Simulation summary

With r2SCAN, we obtain for an In atom (bonded to 5 O; 3.88 Å from the defect) at an O vacancy holding one H (charge +1; as H on metal; the missing O was bonded to 1 In, 1 Ga and 2 Zn; nearest metals Zn at 1.7 Å, Zn at 1.8 Å, Ga at 2.1 Å, In at 3.0 Å and Zn at 3.2 Å) in amorphous InGaZnO$_{4}$ cooled from the melt at 3 K/ps (remark: such values missed their lab check, which had only other elements; a learned potential made the glass; includes a lasting rearrangement of the glass) a ¹¹⁵In quadrupolar coupling constant C_Q of 92 MHz and an electric field gradient asymmetry parameter of 0.85.